HSE06 gives Ti on Si's site next to a vacancy of Si in 4H-SiC (P63mc) (4H polytype, charge -3, spin 1/2, on the hexagonal site of Si and the quasi-cubic site of Si, about C1 symmetry, nucleus: Si with 4 C at 1.83 to 1.90 Å, 1.83 Å from the atom with the most spin) (remark: the isotropic part lacks core polarization) an isotropic ²⁹Si hyperfine coupling a of 30.8 MHz and an axial ²⁹Si hyperfine coupling b (A∥ = a + 2b) of 0.72 MHz.
DD-PBE0 on HSE06 geometries predicts that Ge_N in beta-silicon nitride (charge 0, spin 1/2, on the N site with 3 Si at a mean 1.73 Å, about C3h symmetry, nucleus: Si with 3 N at 1.71 to 1.73 Å and 1 Ge at 2.14 Å, 2.14 Å from the atom with the most spin, mean of 3 alike) (remark: this charge is never the stable one; the isotropic part lacks core polarization) has an isotropic ²⁹Si hyperfine coupling a of 32.1 MHz and an axial ²⁹Si hyperfine coupling b (A∥ = a + 2b) of 1.79 MHz.
r2SCAN on HSE06 geometries gives a nearest-neighbor Al_Si–Cr_i pair in diamond cubic silicon (charge +1, spin 2, about Cs symmetry, nucleus: Si with 3 Si at 2.34 to 2.39 Å, 1 Al at 2.47 Å and 1 Cr at 2.75 Å, 2.75 Å from the atom with the most spin) (remark: the isotropic part lacks core polarization) an isotropic ²⁹Si hyperfine coupling a of -2.25 MHz and an axial ²⁹Si hyperfine coupling b (A∥ = a + 2b) of -2.44 MHz.
PBEsol on HSE06 geometries predicts that a nearest-neighbor C_Si–V_O pair in α-quartz silica (P3_221) (charge -1, spin 1/2, about C1 symmetry, nucleus: Si with 4 O at 1.60 to 1.64 Å, 2.78 Å from the atom with the most spin) (remark: the isotropic part lacks core polarization) has an isotropic ²⁹Si hyperfine coupling a of -66.6 MHz and an axial ²⁹Si hyperfine coupling b (A∥ = a + 2b) of -3.79 MHz.
r2SCAN on HSE06 geometries gives a nearest-neighbor V_Hf–V_O pair in hafnium silicate (I4_1/amd) (charge -3, spin 1/2, about Cs symmetry, nucleus: Si with 3 O at 1.63 Å, with the most spin) (remark: the isotropic part lacks core polarization) an isotropic ²⁹Si hyperfine coupling a of -855 MHz and an axial ²⁹Si hyperfine coupling b (A∥ = a + 2b) of -52.3 MHz.
HSE06 gives V_Si in zinc-blende Si0.5Ge0.5 (F-43m) (an ordered alloy, charge -2, spin 1, about C3v symmetry, nucleus: Si with 4 Ge at 2.40 to 2.44 Å, 2.44 Å from the atom with the most spin, mean of 6 alike) (remark: the ground state is unsure; the isotropic part lacks core polarization) an isotropic ²⁹Si hyperfine coupling a of -15.4 MHz and an axial ²⁹Si hyperfine coupling b (A∥ = a + 2b) of -3.09 MHz.
HSE06 gives a nearest-neighbor O_N–V_Si pair in sinoite (disilicon dinitride oxide) (charge 0, spin 1/2, about C1 symmetry, nucleus: Si with 1 O at 1.61 Å and 3 N at 1.69 to 1.79 Å, 2.51 Å from the atom with the most spin) (remark: the isotropic part lacks core polarization) an isotropic ²⁹Si hyperfine coupling a of -13.2 MHz and an axial ²⁹Si hyperfine coupling b (A∥ = a + 2b) of -1.82 MHz.
PBEsol on HSE06 geometries gives a nearest-neighbor Si_Hf–O_i pair in monoclinic hafnium oxide (P2_1/c) (charge +1, spin 1/2, about C1 symmetry, nucleus: Si with 6 O at 1.72 to 1.88 Å, part of the defect, 1.83 Å from the atom with the most spin) (remark: the isotropic part lacks core polarization) an isotropic ²⁹Si hyperfine coupling a of 16.5 MHz and an axial ²⁹Si hyperfine coupling b (A∥ = a + 2b) of -0.43 MHz.
HSE06 gives a nearest-neighbor Li_Zn–Si_Ga pair in IGZO (P2/m) (Ga and Zn ordered in rows, charge +1, spin 1/2, about C1 symmetry, nucleus: Si with 4 O at 1.64 to 1.68 Å, part of the defect, 5.08 Å from the atom with the most spin) (remark: the isotropic part lacks core polarization) an isotropic ²⁹Si hyperfine coupling a of 0.04 MHz and an axial ²⁹Si hyperfine coupling b (A∥ = a + 2b) of -0.10 MHz.